crystal  symmetry  system  theory  result
K₂As₃  Fmmm  Rb substituting for K (8-fold site), site fraction 1/12  SOGGA  substitutional energy 0.02 eV
Bi2 Rh1 Ti4  C2/c  neutral Bi antisite on the Rh site (Bi_Rh), pure-element reservoirs, 28-atom supercell  r2SCAN meta-GGA  formation enthalpy 2.82 eV